Simulation summary

Bi2YInO6 in Pc was studied in DFT (r2SCAN), where its effective mass of electrons equals 1.25 m_e.
Within hybrid DFT (HSE06), Sr2Zr3O8 in C2/m (at 12 GPa) is found to have an effective mass of electrons of 1.13 m_e.
RbBaRhF6 in F-43m was studied in WC, where its effective mass of electrons equals 2.01 m_e.
Within r²SCAN+D3(BJ), C6H22Br4N2Sn in P-1 is found to have an effective mass of electrons of 0.97 m_e.
Within WC, SnHgZn2S4 in I-42m (-1% biaxial strain in the (001) plane) (remark: doubtful) is found to have an effective mass of electrons of 0.37 m_e.
C2H6S2 in P212121 (+1.5% shear strain between [100] and [010]) was studied in rVV10 (remark: doubtful: the cell isn't fully relaxed), where its effective mass of electrons equals 1.54 m_e.
PbGe2Cl6 in C2/m was studied in rev-vdW-DF2, where its effective mass of electrons equals 0.52 m_e.
AlNF in C2/m (on the lattice of InNF) was studied in r²SCAN+rVV10, where its effective mass of electrons equals 0.57 m_e.